DFT results

Si: silicon with 2 C and 1 O added, and 2 Si removed, structure 5504a5 was studied in r2SCAN meta-GGA, where its E − E_start equals -0.62 eV.